Calculated properties

Q: What does MACE-MPA-0+D3(BJ) (machine-learned potential) give for Sc2InCu3O6 [C2/m, no. 12]?
A: The formation energy is -2.1 eV per atom.